First-principles data

DFT (r2SCAN) predicts that CuScW2O8 in C2/c has a formation energy of -2.4 eV/atom.

r2SCAN+rVV10 gives ZrGeTe3Se in Cmc21 a formation energy of -0.7 eV/atom.